Q: What does HSE06 hybrid DFT give for V(Ge) in argutite (GeO₂) (charge -2, spin 1, about Ci symmetry, nucleus: Ge with 6 O at 1.85 to 1.90 Å, 1.9 Å from the atom with the most spin, mean of 2 alike) (remark: the isotropic part lacks core polarization)?
A: The isotropic ⁷³Ge hyperfine constant is 5.86 MHz and the b(⁷³Ge) (hyperfine tensor with A∥ = a + 2b) is -0.12 MHz.

Q: What does r²SCAN on HSE06 geometries give for Geᵢ in diamond-cubic Ge (at the measured lattice, charge +1, spin 1/2, about Cs symmetry, nucleus: Ge with 4 Ge at 2.41 to 2.44 Å, 7.33 Å from the atom with the most spin) (remark: this charge is never the stable one; the isotropic part lacks core polarization)?
A: The isotropic ⁷³Ge hyperfine constant is -10.0 MHz and the b(⁷³Ge) (hyperfine tensor with A∥ = a + 2b) is -1.59 MHz.

Q: What does PBEsol on HSE06 geometries give for the Hᵢ-V(Si) complex in zinc-blende SiGe (F4̄3m, no. 216) (an ordered alloy, charge -1, spin 1, about C3v symmetry, nucleus: Ge with 4 Si at 2.40 to 2.42 Å, 4.09 Å from the atom with the most spin, mean of 6 alike) (remark: the isotropic part lacks core polarization)?
A: The isotropic ⁷³Ge hyperfine constant is -3.58 MHz and the b(⁷³Ge) (hyperfine tensor with A∥ = a + 2b) is -0.83 MHz.

Q: What does r²SCAN on HSE06 geometries give for Ge(N) in beta-Si₃N₄ (charge +2, spin 1/2, on the N site with 3 Si at a mean 1.73 Å, about C1 symmetry, nucleus: Ge with 1 N at 2.07 Å and 3 Si at 2.23 to 2.35 Å, part of the defect and with the most spin) (remark: this charge is never the stable one; the isotropic part lacks core polarization)?
A: The isotropic ⁷³Ge hyperfine constant is 22.7 MHz and the b(⁷³Ge) (hyperfine tensor with A∥ = a + 2b) is -26.3 MHz.

Task: estimate the PBEsol on HSE06 geometries result for the Oᵢ-Ge(Si) complex in alpha-quartz SiO₂ (P3₂21, no. 154) (charge +2, spin 1, about C1 symmetry, nucleus: Ge with 4 O at 1.69 to 1.91 Å, part of the defect, 3.3 Å from the atom with the most spin) (remark: the isotropic part lacks core polarization).
Answer: isotropic ⁷³Ge hyperfine constant 0.41 MHz and b(⁷³Ge) (hyperfine tensor with A∥ = a + 2b) -0.06 MHz

Task: estimate the DD-PBE0 on HSE06 geometries result for Ge(N) in wurtzite AlN (P6₃mc, no. 186) (charge 0, spin 1/2, about C1 symmetry, nucleus: Ge with 4 Al at 2.24 to 2.28 Å, part of the defect and with the most spin) (remark: the isotropic part lacks core polarization).
Answer: isotropic ⁷³Ge hyperfine constant 17.3 MHz and b(⁷³Ge) (hyperfine tensor with A∥ = a + 2b) -31.9 MHz

Task: estimate the r²SCAN on HSE06 geometries result for Ge on In's site next to interstitial F in bixbyite In2O3 (Ia-3) (charge +1, spin 1/2, on the In site with 6 O at a mean 2.18 Å, about C1 symmetry, nucleus: Ge with 6 O at 1.86 to 2.00 Å, part of the defect, 1.89 Å from the atom with the most spin) (remark: a lower, rearranged state exists; the isotropic part lacks core polarization).
Answer: isotropic ⁷³Ge hyperfine constant 13.9 MHz and b(⁷³Ge) (hyperfine tensor with A∥ = a + 2b) 0.41 MHz

Task: estimate the r²SCAN on HSE06 geometries result for the Zn(Si)-Ge(Si) complex in diamond cubic Si (Fd3̄m, no. 227) (charge +1, spin 3/2, about C3v symmetry, nucleus: Ge with 3 Si at 2.39 Å and 1 Zn at 2.49 Å, part of the defect, 2.49 Å from the atom with the most spin) (remark: the ground state is unsure; probably depends on the cell's size; sensitive to the k-mesh; the isotropic part lacks core polarization).
Answer: isotropic ⁷³Ge hyperfine constant -6.79 MHz and b(⁷³Ge) (hyperfine tensor with A∥ = a + 2b) -3.95 MHz